First-principles data

SrCu4AsP2 (space group P4/mmm) by r2SCAN -> magnitude of the Cu quadrupole coupling constant 2.27 MHz, Cu NQR frequency ν_NQR (highest line) 1.16 MHz, main component Vzz of the EFG tensor at P 8.89 ×10²¹ V/m², EFG asymmetry parameter η at the P site 0.00
6H-perovskite Ba3HoRu2O9 by r2SCAN -> energy separation to the next valence band of the same spin 0.07 eV